Simulation summary

We ran r²SCAN on rhombohedral Ba2Mg15Al2 (R-3m, no. 166) and found that its ρ is 2.37 g/cm^3, its E_hull (compound itself excluded from the hull) is 27 meV/atom, its cohesive energy is 2.01 eV atom⁻¹ and its N(E_F) is 0.32 per eV per atom. When monoclinic Ho3Co2Ge4 (C2/m, no. 12) is calculated with r²SCAN, the ρ is 9.05 g/cm^3, the E_hull (compound itself excluded from the hull) is 8 meV/atom and the N(E_F) is 0.46 per eV per atom. We ran r²SCAN on orthorhombic AgSn4 (Ccce, no. 68) and found that its ρ is 7.54 g/cm^3, its E_hull (compound itself excluded from the hull) is 150 meV/atom, its cohesive energy is 3.03 eV atom⁻¹ and its N(E_F) is 0.45 per eV per atom. When orthorhombic CaY2O4 (Cmcm, no. 63) is calculated with r²SCAN, the ρ is 4.74 g/cm^3, the E_hull (compound itself excluded from the hull) is 74 meV/atom and the cohesive energy is 6.71 eV atom⁻¹. We ran r²SCAN on hexagonal Zr6FeSn2 (P-62m, no. 189) and found that its ρ is 7.19 g/cm^3, its E_hull (compound itself excluded from the hull) is 25 meV/atom, its cohesive energy is 5.42 eV atom⁻¹ and its N(E_F) is 0.96 per eV per atom. We ran r²SCAN on orthorhombic Pd2Zn (Pnma, no. 62) and found that its ρ is 10.75 g/cm^3, its E_hull (compound itself excluded from the hull) is -22 meV/atom, its cohesive energy is 3.70 eV atom⁻¹ and its N(E_F) is 0.23 per eV per atom. We ran r²SCAN on Y16Rh15As (Fm-3m) and found that its ρ is 7.84 g/cm^3, its E_hull (compound itself excluded from the hull) is 53 meV/atom, its cohesive energy is 5.58 eV atom⁻¹ and its N(E_F) is 0.41 per eV per atom. When hexagonal HoAuIn (P-62m, no. 189) is calculated with r²SCAN, the ρ is 11.80 g/cm^3, the E_hull (compound itself excluded from the hull) is -64 meV/atom and the N(E_F) is 0.32 per eV per atom. We ran r²SCAN on hexagonal DyGaAl (P-6m2, no. 187) and found that its ρ is 7.08 g/cm^3, its E_hull (compound itself excluded from the hull) is 19 meV/atom and its N(E_F) is 0.34 per eV per atom. When CsCl-type IrGa (Pm-3m, no. 221) is calculated with r²SCAN, the ρ is 15.69 g/cm^3, the E_hull (compound itself excluded from the hull) is 11 meV/atom, the cohesive energy is 5.41 eV atom⁻¹ and the N(E_F) is 0.26 per eV per atom. We ran r²SCAN on orthorhombic TiCu3Zn (Pnma, no. 62) and found that its ρ is 7.92 g/cm^3, its E_hull (compound itself excluded from the hull) is 30 meV/atom, its cohesive energy is 3.69 eV atom⁻¹ and its N(E_F) is 0.33 per eV per atom. When β′-TaRu is calculated with r²SCAN, the ρ is 14.89 g/cm^3, the E_hull (compound itself excluded from the hull) is 76 meV/atom, the cohesive energy is 7.48 eV atom⁻¹ and the N(E_F) is 0.92 per eV per atom. Experimentally, TaRu (P4/mmm) has a density of 14.83 g/cm³ (L1_0). When half-Heusler LiMgSb (F-43m, no. 216) is calculated with r²SCAN, the ρ is 3.48 g/cm^3, the E_hull (compound itself excluded from the hull) is -85 meV/atom and the cohesive energy is 2.65 eV atom⁻¹. When bixbyite In2O3 (Ia-3) is calculated with r²SCAN, the ρ is 7.04 g/cm^3, the E_hull (compound itself excluded from the hull) is -519 meV/atom and the cohesive energy is 4.51 eV atom⁻¹. As measured, it has a density of 7.179 g/cm³ (D5_3) and a cohesive energy of 4.4626 eV per atom (cubic, 0 K). When φ-AgIn2 (I4/mcm) is calculated with r²SCAN, the ρ is 8.33 g/cm^3, the E_hull (compound itself excluded from the hull) is 19 meV/atom, the cohesive energy is 2.60 eV atom⁻¹ and the N(E_F) is 0.38 per eV per atom. We ran r²SCAN on tetragonal WB (tungsten monoboride) (I4_1/amd, no. 141) and found that its ρ is 11.10 g/cm^3, its cohesive energy is 6.24 eV atom⁻¹ and its N(E_F) is 0.47 per eV per atom. In experiments on WB (tetragonal, I41/amd), the cohesive energy is 7.73 eV per atom (atomization energy from thermochemical data at 298 K). In experiments on WB (α, MoB type, I41/amd), the density is 15.3 g/cm³. We ran B3LYP on monoclinic In8GaSi7O28 (Cm, no. 8) and found that its ρ is 4.95 g/cm^3 and its E_hull (compound itself excluded from the hull) is 47 meV/atom. When γ-In2Se3 (P61) is calculated with r²SCAN, the ρ is 5.16 g/cm^3, the E_hull (compound itself excluded from the hull) is -24 meV/atom and the cohesive energy is 3.17 eV atom⁻¹. Experiment gives In2Se3 (phase not stated) a density of 5.7 g/cm³ and a cohesive energy of 3.05 eV per atom (heats of formation). When monoclinic Na2ZrTe3 (C2/m, no. 12) is calculated with r²SCAN, the ρ is 4.78 g/cm^3, the E_hull (compound itself excluded from the hull) is -46 meV/atom and the cohesive energy is 3.58 eV atom⁻¹. We ran r2SCAN+rVV10 on TlIn2GaTe4 (I222) and found that its ρ is 6.71 g/cm^3, its E_hull (compound itself excluded from the hull) is 46 meV/atom and its cohesive energy is 2.99 eV atom⁻¹. When triclinic Ca8AlCr7F40 (P-1, no. 2) is calculated with r2SCAN+U, the ρ is 3.12 g/cm^3 and the E_hull (compound itself excluded from the hull) is 8 meV/atom. We ran r²SCAN on triclinic Pd72CuSi23 (P1, no. 1) and found that its ρ is 9.99 g/cm^3, its E_hull (compound itself excluded from the hull) is 3 meV/atom, its cohesive energy is 4.82 eV atom⁻¹ and its N(E_F) is 0.25 per eV per atom. We ran r²SCAN on monoclinic MnMo17N36 (Cm, no. 8) and found that its ρ is 7.18 g/cm^3, its E_hull (compound itself excluded from the hull) is 82 meV/atom and its cohesive energy is 5.38 eV atom⁻¹. When Al4Si2O8(OH)F3 (Pc) is calculated with r²SCAN, the ρ is 3.52 g/cm^3, the E_hull (compound itself excluded from the hull) is 4 meV/atom and the cohesive energy is 6.05 eV atom⁻¹. In experiments on Al2SiO4F1.5(OH)0.5 (alloy, topaz, Pnma), the density is 3.532 g/cm³ (natural, 15.48% F, 2.45% water).